Calculated properties

DFT-r2SCAN run on Sn3Ge3Si2 (R3m), neutral Si vacancy (site 2 of 2), 32-atom cell (remark: doubtful: a label or description may not fit the structure that was computed) finished: N(E) within ~0.4 eV of EF = 0.219 states/eV per atom
DFT-PBEsol run on tetragonal Sr₂CaInN (#123) finished: N(E) within ~0.4 eV of EF = 0.846 states/eV per atom
HISS run on AuIn2 (Fm-3m), Ti substituting for In, 25% Ti finished: N(E) within ~0.4 eV of EF = 0.356 states/eV per atom
r²SCAN+SOC run on monoclinic Ca₃La₃Pd₄ (#5), Pt incorporated on the Pd sublattice (site 1 of 3), 1-in-12 replacement finished: N(E) within ~0.4 eV of EF = 0.720 states/eV per atom
HSE12s run on monoclinic La₃Pt₂Si₄ (#12) finished: N(E) within ~0.4 eV of EF = 0.469 states/eV per atom
DFT-r2SCAN run on tetragonal Hf₂TiSi₂ (#127) finished: N(E) within ~0.4 eV of EF = 0.722 states/eV per atom
DFT-PBEsol run on cubic Mn₂₃C₆ (#225) (remark: doubtful) finished: N(E) within ~0.4 eV of EF = 1.110 states/eV per atom, degree of spin polarisation around EF = 7.06 %, maximum local spin moment = 1.815 μ_B
DFT-PBEsol run on tetragonal Fe₆CoPt (#139), Ga incorporated on the Pt sublattice, 1-in-4 replacement finished: N(E) within ~0.4 eV of EF = 0.778 states/eV per atom, degree of spin polarisation around EF = -35.50 %, total magnetic moment per cell = 70.56 μ_B, maximum local spin moment = 2.724 μ_B
OFR2 run on trigonal HfPdIn (#157), Sn incorporated on the In sublattice, 1-in-9 replacement finished: N(E) within ~0.4 eV of EF = 0.476 states/eV per atom
rVV10 run on trigonal NbSn₂S₃Se₃ (#156) finished: N(E) within ~0.4 eV of EF = 0.280 states/eV per atom
AM05 run on hexagonal Zr₅Pb₃As (#193) finished: N(E) within ~0.4 eV of EF = 0.527 states/eV per atom
DFT-HSE06 run on Hf2Ta3Mo3C8 (P1), neutral Ta vacancy (site 3 of 3), 32-atom cell (remark: doubtful: the cells may differ in a second way, such as a distortion that only some of them made, so their differences needn't come from the stated change) finished: N(E) within ~0.4 eV of EF = 0.185 states/eV per atom
DFT-PBEsol run on hexagonal Ba₃Sr₂Al₅Sn (#187) finished: N(E) within ~0.4 eV of EF = 0.508 states/eV per atom
DFT-HSE06 run on Ta₂Se, two-dimensional crystal finished: N(E) within ~0.4 eV of EF = 0.527 states/eV per atom
SOGGA run on tetragonal TaMo₄ (#139), neutral antisite Mo on the Ta sublattice, 25-atom supercell finished: N(E) within ~0.4 eV of EF = 0.531 states/eV per atom
WC run on tetragonal Hf₂Nb₂In (#139), Sn incorporated on the In sublattice, 1-in-5 replacement finished: N(E) within ~0.4 eV of EF = 0.889 states/eV per atom